First-principles data

Crystal & Case & Theory & Remark & BE(F 1s) relative to E_vac of the surface prior to adsorption (single-line experimental calibration) [eV] \\
\hline
fluorinated monoclinic HfO₂(1̄11) surface (18.3 F/nm²) & surface F atom (bonded to Hf; 0.5 Å below the adsorbate-free surface's top heavy atom) beside intact adsorbed MoF6, coverage 0.76 per nm² & r2SCAN ΔSCF on r2SCAN+rVV10 geometries & its lab check passed, but had no case like this; the surface is metastable, as it has a lower form; a bond of the surface opens & 691.19 \\